Simulation summary

[DFT (PBEsol)] BiAlO3 [No. 12]: bulk modulus B = 108 GPa
[PET-MAD-S 1.6+D3(BJ) (machine-learned potential)] C6Cl4S4 [P21/c]: bulk modulus B = 10 GPa
[DFT (PBEsol)] Ni3Au [P63/mmc]: bulk modulus B = 208 GPa
[PET-OMat-S (machine-learned potential)] TiMnSc2O6 [No. 146]: bulk modulus B = 157 GPa